First-principles data

According to r2SCAN+rVV10, the reaction Si-H* + MgCp2 → Si-Mg(C5H5)* + CpH (ligand exchange on a hydrogen-ended surface) on (111)-oriented silicon with H termination (1 H per surface Si) (A_cell = 1.15 nm²) (remark: its k-points omit Γ, so the gap may be too wide) has a highest occupied level of the slab (before the step, relative to vacuum) of -5.05 eV, a lowest unoccupied level of the slab (before the step, relative to vacuum) of -3.62 eV and a highest occupied level of the slab (after the step, with any gaseous product gone, relative to vacuum) of -4.73 eV.
At the LAK on r2SCAN geometries level, an O atom (bonded to 4 In; 3.27 Å from the defect) at an O vacancy (charge 0; the missing O was bonded to 2 In and 2 Zn; nearest metals In at 1.4 Å, Zn at 2.0 Å, Zn at 2.0 Å, Zn at 3.3 Å and Ga at 3.3 Å) in a-InGaZnO4 (cooling rate 270 K/ps) (remark: such values missed their lab check; a learned potential made the glass; the structure isn't a minimum in HSE06; includes a lasting rearrangement of the glass) shows a quadrupole coupling C_Q of ¹⁷O of 1.42 MHz.
According to r2SCAN ΔSCF, a Ge-on-Si substitution next to a F-on-O substitution (Ge_Si–F_O) in quartz (silicon(IV) oxide) (P3221) (charge -1, atom: Si with 3 O at 1.65 to 1.70 Å, 1 F at 1.69 Å and 1 Ge at 2.50 Å, 1.3 Å from the defect) (remark: such values missed their lab check; the frozen core may make Si's shifts 10 to 20% too large) has a core-level Si 2p binding-energy shift (relative to the perfect crystal) of -1.32 eV, an initial-state part of the Si 2p shift (relative to the perfect crystal) of -0.72 eV and a final-state (screening) part of the Si 2p shift (relative to the perfect crystal) of -0.60 eV.
According to rev-vdW-DF2, the reaction CH3C(C)CHC(CH3)CH2O* → CH3C(C)CHC(CH3)CHO* + H* on Ru(10-11) (remark: this method missed its lab check) has an activation barrier from the adsorbed reactant of 0.58 eV.
At the detailed balance with unit sticking on rev-vdW-DF2 level, adsorbed CH2CCHCCH on Mo(110) (remark: this method missed its lab check on binding energies) shows a log10 of the desorption rate constant in s⁻¹ (200 °C) of -44.0, a log10 of the desorption rate constant in s⁻¹ (300 °C) of -32.8 and a log10 of the desorption rate constant in s⁻¹ (400 °C) of -25.0.
According to PBEsol on HSE06 geometries, interstitial B in monoclinic HfO2 (P21/c) (charge +2, spin 1/2, about C1 symmetry, nucleus: Hf with 7 O at 2.05 to 2.27 Å, 2.91 Å from the atom with the most spin) (remark: this charge is never the stable one) has a net spin on the atom (in its Voronoi cell) of 0.102 electrons.
At the HSE level, Ge in an interstitial position (Ge_i) in 3C-carborundum (F-43m) (at the global minimum of its migration energy profile) (remark: a rival form or path lies close; not checked against measurements) shows a relaxation volume (charge 0) of 23.7 Å³.
According to RPBE-D3//r2SCAN+rVV10, AlMe3 adsorbed on amorphous Al2O3 with 7.2 OH per nm² (coverage 0.90 per nm², reacted: split into AlC2H6 (on O) and CH3 (on Al), 1 Al-C bond opened) (remark: not checked against measurements; one small patch, and a learned potential made the glass; counts from the monomer, though the vapour can be largely dimers; the surface is metastable, as it has a lower form; other products may be lower) has a reactive adsorption energy from the gas (negative if exothermic) of -1.66 eV.